| formula | symmetry | case | functional | remark | result |
|---|---|---|---|---|---|
| quartz (silicon(IV) oxide) | P3_221 | nitrogen incorporated on the oxygen sublattice | HSE06 | - | distance between N and its nearest neighbor Si in the +1 charge state 1.80 Å; nitrogen displacement from the lattice site in the +1 charge state 0.16 Å; distance between N and its nearest neighbor Si in the 0 charge state 1.71 Å; nitrogen displacement from the lattice site in the 0 charge state 0.12 Å; distance between N and its nearest neighbor Si in the -1 charge state 1.61 Å; nitrogen displacement from the lattice site in the -1 charge state 0.21 Å |
| As substituting for Si at the Σ13 (510)[001] symmetric tilt grain boundary in diamond-cubic Si | - | substituting on the most open Si site, charge 0, one solute atom per 1.51 nm² | r2SCAN | not checked against measurements; a carrier is delocalized, so it depends on the cell's size | solute segregation energy, referenced to a substitutional site in bulk Si (negative values favour segregation) -0.02 eV |
| surface reaction cyclo[CH(SiI3)CHCHCHCH](ads) → Cp(ads) + SiI3(ads) on Si-terminated C49-TiSi2(021) (a < c < b setting) | - | - | RPBE//rev-vdW-DF2 | not checked against measurements; the surface itself rearranges; an adsorbate has partly split | reaction energy for separately adsorbed reactants and products -0.12 eV |
| the reaction C2H2* → CHC* + H* on Al/Ni-terminated NiAl(110) precovered with 12.8 Al per nm² | - | 0.94 nm² cell | rev-vdW-DF2 | this method missed its lab check on clean surfaces' barriers; the barrier may be too high, as the path starts above the reactants' lowest state | reaction barrier measured from the adsorbed reactant 1.47 eV; apparent activation energy relative to the gas-phase reactant -0.48 eV; change in transition-state energy from the clean surface, with both energies relative to the gas 0.25 eV |
| 4H-carborundum | P6_3mc | oxygen incorporated on the carbon sublattice next to a vacancy on the carbon sublattice, 4H polytype, charge +1, spin 1/2, on the hexagonal site of C and the quasi-cubic site of C, about Cs symmetry, nucleus: Si with 4 C at 1.88 to 1.90 Å, 3.06 Å from the atom with the most spin, mean of 2 alike | r2SCAN on HSE06 geometries | the isotropic part lacks core polarization | isotropic part of the ²⁹Si hyperfine tensor -22.0 MHz; ²⁹Si anisotropic HFCC A_aniso (A∥ = A_iso + 2A_aniso) -2.53 MHz |
| H_i defect in amorphous In-Ga-Zn oxide, cation ratio In:Ga:Zn = 3:1:1 | - | sample #3, 168 atoms | HSE06 (relaxed in HSE06) + transition-state theory with r2SCAN prefactors | a learned potential made the glass; the activation energy is too high, to judge by measurements; corrected for the glass's own relaxation | effective activation energy of defect diffusion, charge state +1, 100 to 400 °C 1.19 eV; log D_0 (base 10, D_0 in cm²/s) from the Arrhenius relation D = D_0 exp(-E_a/kT), q = +1, 100 to 400 °C -1.2 |
| the reaction CH3N* → CH3* + N* on Ni(111) | - | - | harmonic transition-state theory on RPBE//rev-vdW-DF2 | - | log10 of the forward rate coefficient in s⁻¹ at 200 °C -4.5; log10 of the forward rate coefficient in s⁻¹ at 300 °C -1.4; log10 of the forward rate coefficient in s⁻¹ at 400 °C 0.8; log10 of the reverse reaction rate per site in s⁻¹ at unit coverages and 300 °C 3.3 |
| Mo(110)-(2×1) with 0.5 ML of O in threefold hollow sites | - | C atom (bonded to H and 2 C, and to 2 Mo of the surface) of intact adsorbed (benzene)(1,3-cyclohexadiene)ruthenium, adsorption density 0.89 nm⁻² | RPBE ΔSCF on r2SCAN+rVV10 geometries | its lab check passed, but had no case like this; partly dissociated, with a bond stretched by over 18%; at best metastable, as a reacted form is lower | C 1s core-level binding energy relative to E_F (calibrated against one experimental peak) 284.11 eV |